Computed values

gas-phase dissociative electron attachment e⁻ + WF6(SMe2) → WF6⁻ + Me2S | ωB97M-V//ωB97X-D3(BJ) (remark: not checked against measurements) | thermochemical threshold energy at 0 K -3.05 eV
gas-phase ion-pair formation e⁻ + AlEtCl2 → AlCl2⁻ + C2H5⁺ + e⁻ | CCSD(T)//ωB97X-D3(BJ) (remark: not checked against measurements) | thermochemical threshold energy at 0 K 9.10 eV
gas-phase DEA pathway of (SiH3)2O with SiH3⁻ as the ionic fragment and SiH3O as the neutral fragment | B2GP-PLYP-D3(BJ)//ωB97X-D3(BJ) (remark: not checked against measurements) | thermochemical threshold energy at 0 K 4.28 eV
gas-phase dissociative electron attachment e⁻ + CH2(SiMe3)2 → (CH3)2SiCH2Si(CH3)3 + CH3⁻, parent molecule: bis(trimethylsilyl)methane | CCSD(T)//ωB97X-D3(BJ) (remark: not checked against measurements) | thermochemical threshold energy at 0 K 3.87 eV
gas-phase dissociative electron attachment e⁻ + AlH2Ph → AlH2⁻ + Ph | B2GP-PLYP-D3(BJ)//ωB97X-D3(BJ) (remark: not checked against measurements) | thermochemical threshold energy at 0 K 3.09 eV
gas-phase dissociative ionization e⁻ + AlCp → Al + Cp⁺ + 2 e⁻ | PBE0-D3(BJ)//ωB97X-D3(BJ) (remark: not checked against measurements) | thermochemical threshold energy at 0 K 12.22 eV
gas-phase dissociative electron attachment e⁻ + AlMe(OH)2 → AlMe(OH)⁻ + OH | ωB97M-V//ωB97X-D3(BJ) (remark: not checked against measurements) | thermochemical threshold energy at 0 K 4.49 eV
the gas-phase dissociative ionization e⁻ + RhCl2Br → RhCl2⁺ + Br + 2 e⁻ | ωB97M-V//ωB97X-D3(BJ) (remark: not checked against measurements; a ground state's spin is unsure) | thermochemical threshold energy at 0 K 11.76 eV
the gas-phase dissociative ionization e⁻ + NiH → Ni + H⁺ + 2 e⁻ | CCSD(T)//ωB97X-D3(BJ) (remark: not checked against measurements) | thermochemical threshold energy at 0 K 16.48 eV
gas-phase dissociative ionization e⁻ + MnMe → Mn⁺ + CH3 + 2 e⁻ | PBE0-D3(BJ)//ωB97X-D3(BJ) (remark: not checked against measurements; a ground state's spin is unsure) | thermochemical threshold energy at 0 K 8.67 eV
gas-phase electron-impact dissociative ionization e + WF5Cl → WF5⁺ + Cl + 2e | r2SCAN-D4//ωB97X-D3(BJ) (remark: not checked against measurements) | thermochemical threshold energy at 0 K 12.37 eV
the gas-phase ion-pair formation e⁻ + MoMe3 → MoMe2⁺ + CH3⁻ + e⁻ | PBE0-D3(BJ)//ωB97X-D3(BJ) (remark: not checked against measurements) | thermochemical threshold energy at 0 K 9.93 eV
the gas-phase dissociative electron attachment e⁻ + SiClBr2 → SiBr2⁻ + Cl | CCSD(T)//ωB97X-D3(BJ) (remark: not checked against measurements) | thermochemical threshold energy at 0 K 1.35 eV
electron-induced dipolar dissociation of gaseous ReI3 into I⁻ and ReI2⁺ | B2GP-PLYP-D3(BJ)//ωB97X-D3(BJ) (remark: not checked against measurements) | thermochemical threshold energy at 0 K 7.68 eV
the gas-phase dissociative electron attachment e⁻ + GaMe(SiMe3) → Ga(SiMe3)⁻ + CH3 | ωB97M-V//ωB97X-D3(BJ) (remark: not checked against measurements) | thermochemical threshold energy at 0 K 1.34 eV
reaction NbF5(C2H4)(g) + e⁻ → NbF4(C2H4)(g) + F⁻(g) | PBE0-D3(BJ)//ωB97X-D3(BJ) (remark: not checked against measurements) | thermochemical threshold energy at 0 K 1.72 eV